First-principles data

Within r2SCAN+rVV10, the reaction Ru(PhEt)(Et-chd·H)* + H2 → RuH(PhEt)* + Et-chd·H2 on amorphous HfO2 (6.7 OH/nm²) after the reaction O-H* + Ru(PhEt)(Et-chd) → O-Ru(PhEt)(Et-chd·H)* (lateral cell area: 1.19 nm²) (remark: one patch of a glass that a learned potential made; the precursor's own reaction is doubtful) is found to have a Ru-H distance of the bond formed in the reaction, in the product geometry of 1.54 Å.
Within transition-state theory on rev-vdW-DF2//r2SCAN+rVV10, the reaction O-H* + Ru(EtCp)(NC4H4) → O-Ru(NC4H4)* + EtCpH (Ru(EtCp)(NC4H4) = (ethylcyclopentadienyl)(pyrrolyl)ruthenium) on amorphous SiO2 with a methylated surface, used as a model of SiOCH, having 2.8 Si-CH3 and 1.4 OH per square nanometer (cell footprint 1.45 nm², gas pressure set to 10 Pa) (remark: this method missed its lab check on sticking probabilities; a lower path may exist; one patch of a glass that a learned potential made; the slab may have a lower form) is found to have a log10 of the forward rate constant from the adsorbed state (s⁻¹) at 250 °C of -9.5.
Within r2SCAN+rVV10, the reaction [C4H9S]* + Al(iBu)3 → iBu* + [C4H9S]Al(iBu)2 (Al(iBu)3 = triisobutylaluminium) at a full inhibitor layer of butanethiol (bound by BuSH → C4H9S* + ½ H2; 5.7 per nm²), less one molecule per cell, on Ru(0001) (clean surface) (lateral cell area: 1.57 nm²) (remark: not checked against measurements) is found to have a ΔEr for forming the adsorbed products from the non-interacting reactants of 0.96 eV.
The reaction [CH3O3S]* + Ru(tmm)(CO)3 → [CH3O3S]Ru(tmm)(CO)2* + CO (Ru(tmm)(CO)3 = tricarbonyl(trimethylenemethane)ruthenium) at a full inhibitor layer of methanesulfonic acid (bound by MeSO3H → CH3SO3* + ½ H2; 5.6 per nm²), less one molecule per cell, on clean (100) surface of TiN (lateral cell area: 1.78 nm²) was studied in rev-vdW-DF2//r2SCAN+rVV10 (remark: not checked against measurements), where its overall energy change of reaction from isolated reactants to isolated products equals 1.09 eV.
Within transition-state theory on optB88-vdW//r2SCAN+rVV10, Mo(CO)6 adsorbed on a full inhibitor layer of (dimethylamino)dimethyl(octyl)silane (bound by SiMe2(nOct)(NMe2) → SiC11H26N* + CH3*; 1.3 per nm²) on W(110) (clean surface) (lateral cell area: 1.48 nm²) (remark: not checked against measurements; it binds more strongly between the inhibitors; with estimated vibrations) is found to have a kB T² d ln k_des/dT for molecular desorption at 250 °C of 0.73 eV, a log10 of the first-order rate constant for molecular desorption in s⁻¹ at 150 °C of 7.7, a log10 of the first-order rate constant for molecular desorption in s⁻¹ at 250 °C of 9.4 and a log10 of the first-order rate constant for molecular desorption in s⁻¹ at 350 °C of 10.5.
Within transition-state theory on r2SCAN+rVV10, the reaction [C2H4S2]H* + HfCl4 → [C2H4S2]HfCl3* + HCl at a full inhibitor layer of 1,2-ethanedithiol (bound by ethanedithiol → C2H5S2* + ½ H2; 6.1 per nm²) on Cu(111) (clean surface) (cell footprint 1.48 nm², gas pressure set to 10 Pa) (remark: not checked against measurements; the separated products may be too high; with estimated vibrations) is found to have an Arrhenius desorption energy E_des of the gaseous product, T = 250 °C of 0.33 eV, a base-10 logarithm of the Arrhenius A factor for release of the gaseous product from the surface, in s⁻¹, at 250 °C of 14.8 and a log10 of the desorption rate constant of the gaseous product in s⁻¹ at 250 °C of 11.6.
Within transition-state theory on optB88-vdW//r2SCAN+rVV10, the reaction C4H11O3Si* + H2O → Si(nBu)(OH)3 + OH* at a full inhibitor layer of butyltrihydroxysilane (bound by Si(nBu)(OH)3 + NH2* → SiC4H11O3* + NH3; 3.4 per nm²) on non-crystalline Si3N4 with 4.3 surface NH2 and 4.3 surface NH per square nanometer (cell footprint 1.16 nm², gas pressure set to 10 Pa) (remark: r2SCAN+rVV10 missed its lab check on layers' densities and losses; its edge-sharing tetrahedra may be unusually reactive; one patch of a glass that a learned potential made; the slab has a lower form) is found to have an Arrhenius parameter Ea for the rate constant from the adsorbed state at 250 °C of 1.72 eV, a log10 of the forward rate constant from the adsorbed state (s⁻¹) at 250 °C of -4.8, a common logarithm of the rate coefficient for the reverse process (per second) at 250 °C of 1.0, an Arrhenius desorption energy E_des of the gaseous product, T = 250 °C of 1.33 eV, a log10 of the desorption rate constant of the gaseous product in s⁻¹ at 250 °C of 7.1 and a log10 of the reactive sticking coefficient at 250 °C of -16.9.
Within rev-vdW-DF2//r2SCAN+rVV10, the reaction C2F3O* + H2 → C2HF3O + H* at a full inhibitor layer of CF3COOH (bound by CF3COOH → C2OF3* + O* + ½ H2; 3.9 per nm²) on Mo(110) (clean surface) (lateral cell area: 1.54 nm²) (remark: r2SCAN+rVV10 missed its lab check on layers' densities and losses; a lower path may exist) is found to have a transition-state energy relative to the separated reactants of 0.24 eV and a largest barrier from any local minimum along the path of 0.08 eV.